First-principles data

r²SCAN+rVV10 run on clean GaN(10-10) with adsorbed TaCl5, molecular adsorption, coverage 1.01 nm⁻² (remark: partly dissociated, with a bond stretched by over 18%) finished: energy cost of deforming the surface to its adsorbed geometry = 2.48 eV, energy cost of distorting the adsorbate from its free geometry to its adsorbed geometry = 5.95 eV, interaction energy of the deformed adsorbate and surface = -12.77 eV, nonlocal dispersion contribution to the adsorption energy = -0.75 eV, ZPE change on adsorption = 0.03 eV, highest adsorbate harmonic frequency = 363 1/cm
r²SCAN+rVV10 run on GaMe3 adsorbed on bare diamond(100), with symmetric dimers (2×1), coverage 0.99 per nm², intact (remark: partly dissociated, with a bond stretched by over 18%; at best metastable, as a reacted form is lower in r2SCAN+rVV10) finished: energy cost of deforming the surface to its adsorbed geometry = 3.37 eV, energy cost of distorting the adsorbate from its free geometry to its adsorbed geometry = 4.48 eV, interaction energy of the deformed adsorbate and surface = -11.02 eV, nonlocal dispersion contribution to the adsorption energy = -0.60 eV
r²SCAN+rVV10 run on MoO2Cl2 on an a-Ta2O5 surface with an OH density of 4.7 nm⁻², molecular adsorption, coverage 0.79 nm⁻² (remark: distant slab atoms move, so it may depend on the cell's size; one small patch, and a learned potential made the glass; the surface is metastable, as it has a lower form) finished: energy cost of deforming the surface to its adsorbed geometry = 2.06 eV, energy cost of distorting the adsorbate from its free geometry to its adsorbed geometry = 2.44 eV, interaction energy of the deformed adsorbate and surface = -6.09 eV, nonlocal dispersion contribution to the adsorption energy = -0.48 eV, ZPE change on adsorption = 0.04 eV, highest adsorbate harmonic frequency = 1035 1/cm
r²SCAN+rVV10 run on CHF3 at the clean hexagonal La2O3(0001) surface, molecular adsorption, coverage 0.83 nm⁻² finished: energy cost of deforming the surface to its adsorbed geometry = 0.02 eV, energy cost of distorting the adsorbate from its free geometry to its adsorbed geometry = 0.01 eV, interaction energy of the deformed adsorbate and surface = -0.42 eV, nonlocal dispersion contribution to the adsorption energy = -0.17 eV, ZPE change on adsorption = 0.02 eV, highest adsorbate harmonic frequency = 3157 1/cm
r²SCAN+rVV10 run on N2 adsorbed on hydroxylated wurtzite ZnO(0001) with 5.6 bridging OH per nm², molecular adsorption, coverage 0.92 nm⁻² (remark: the slab has an unscreened polarization field) finished: energy cost of deforming the surface to its adsorbed geometry = 0.00 eV, energy cost of distorting the adsorbate from its free geometry to its adsorbed geometry = 0.00 eV, interaction energy of the deformed adsorbate and surface = -0.18 eV, nonlocal dispersion contribution to the adsorption energy = -0.12 eV, ZPE change on adsorption = 0.02 eV, highest adsorbate harmonic frequency = 2408 1/cm
r²SCAN+rVV10 run on HNMe2 adsorbed on hydroxylated monoclinic ZrO2(-111), with 2.3 terminal OH, 2.3 bridging OH and 2.3 H2O per nm², molecular adsorption, coverage 0.75 nm⁻² finished: energy cost of deforming the surface to its adsorbed geometry = 0.24 eV, energy cost of distorting the adsorbate from its free geometry to its adsorbed geometry = 0.04 eV, interaction energy of the deformed adsorbate and surface = -1.55 eV, nonlocal dispersion contribution to the adsorption energy = -0.33 eV
r²SCAN+rVV10 run on EtOH adsorbed on α-quartz SiO2(10-10) with 7.6 vicinal silanols per nm², molecular adsorption, coverage 0.76 nm⁻² finished: energy cost of deforming the surface to its adsorbed geometry = 0.26 eV, energy cost of distorting the adsorbate from its free geometry to its adsorbed geometry = 0.02 eV, interaction energy of the deformed adsorbate and surface = -1.10 eV, nonlocal dispersion contribution to the adsorption energy = -0.20 eV
r²SCAN+rVV10 run on iPrOH/clean Cu(100), molecular adsorption, coverage 0.99 nm⁻² finished: energy cost of deforming the surface to its adsorbed geometry = 0.04 eV, energy cost of distorting the adsorbate from its free geometry to its adsorbed geometry = 0.05 eV, interaction energy of the deformed adsorbate and surface = -0.89 eV, nonlocal dispersion contribution to the adsorption energy = -0.32 eV